Calculated properties

Within SevenNet-0 (machine-learned potential), La<sub>2</sub>RuAlO<sub>6</sub> [R-3, no. 148] is found to have an elastic stiffness constant C<sub>44</sub> of 43.20 GPa, a Poisson's ratio (Hill) of 0.392, a polycrystalline P-wave velocity of 5.749 km/s, a polycrystalline transverse sound velocity of 2.428 km/s and a θ<sub>D</sub> from elastic constants of 356.8 K.
Within MACE-MPA-0 (machine-learned potential), Ti2WNi [P4/mmm] is found to have an elastic stiffness constant C<sub>44</sub> of 44.29 GPa, a Poisson's ratio (Hill) of 0.355, a polycrystalline P-wave velocity of 4.798 km/s, a polycrystalline transverse sound velocity of 2.274 km/s and a θ<sub>D</sub> from elastic constants of 309.8 K.
ordered GeSe<sub>0.5</sub>Te<sub>0.5</sub> [R3m, no. 160] was studied in MACE-MPA-0 (machine-learned potential), where its elastic stiffness constant C<sub>44</sub> equals 9.45 GPa, its Poisson's ratio (Hill) equals 0.318, its polycrystalline P-wave velocity equals 2.875 km/s, its polycrystalline transverse sound velocity equals 1.486 km/s and its θ<sub>D</sub> from elastic constants equals 167.6 K.
ordered Hg<sub>0.5</sub>Mg<sub>0.5</sub>Se [I-42d, no. 122] was studied in r2SCAN, where its elastic stiffness constant C<sub>44</sub> equals 22.49 GPa, its Poisson's ratio (Hill) equals 0.360, its polycrystalline P-wave velocity equals 3.503 km/s, its polycrystalline transverse sound velocity equals 1.640 km/s and its θ<sub>D</sub> from elastic constants equals 181.1 K.
Hf<sub>2</sub>NbC<sub>3</sub> [P-3m1, no. 164] was studied in SevenNet-l3i5 (machine-learned potential), where its elastic stiffness constant C<sub>44</sub> equals 185.6 GPa, its Poisson's ratio (Hill) equals 0.231, its polycrystalline P-wave velocity equals 6.630 km/s, its polycrystalline transverse sound velocity equals 3.920 km/s and its θ<sub>D</sub> from elastic constants equals 562.4 K.
Co<sub>3</sub>Zn [P-6m2, no. 187] was studied in MACE-MPA-0 (machine-learned potential), where its elastic stiffness constant C<sub>44</sub> equals 65.57 GPa and its Poisson's ratio (Hill) equals 0.307.
ScCuOS [P4/nmm, no. 129] was studied in MACE-MPA-0+D3(BJ) (machine-learned potential), where its elastic stiffness constant C<sub>44</sub> equals 40.26 GPa, its Poisson's ratio (Hill) equals 0.322, its polycrystalline P-wave velocity equals 6.144 km/s, its polycrystalline transverse sound velocity equals 3.150 km/s and its θ<sub>D</sub> from elastic constants equals 449.7 K.
Within PBEsol, In<sub>3</sub>Sn [I4/mmm, no. 139] is found to have an elastic stiffness constant C<sub>44</sub> of 10.52 GPa.
ordered ZnGeTe<sub>0.25</sub>Se<sub>0.75</sub> [P3m1, no. 156] was studied in HSE06 (remark: doubtful: this method may have relaxed the cell to another structure than the given one), where its elastic stiffness constant C<sub>44</sub> equals 12.08 GPa and its highest Γ-point phonon frequency of the simulation cell equals 220.3 cm-1.
Mg<sub>2</sub>Zr<sub>2</sub>Zn [I4/mmm, no. 139] was studied in MACE-MPA-0 (machine-learned potential), where its elastic stiffness constant C<sub>44</sub> equals 57.90 GPa, its Poisson's ratio (Hill) equals 0.287, its polycrystalline P-wave velocity equals 4.585 km/s, its polycrystalline transverse sound velocity equals 2.506 km/s and its θ<sub>D</sub> from elastic constants equals 303.3 K.
Within MACE-MPA-0 (machine-learned potential), Y2Rh3Cu [R-3m] is found to have an elastic stiffness constant C<sub>44</sub> of 32.23 GPa and a Poisson's ratio (Hill) of 0.355.
Cu<sub>2</sub>SiTe<sub>4</sub> [I-42m, no. 121] was studied in PET-MAD-S 1.6 (machine-learned potential), where its elastic stiffness constant C<sub>44</sub> equals 12.78 GPa and its Poisson's ratio (Hill) equals 0.371.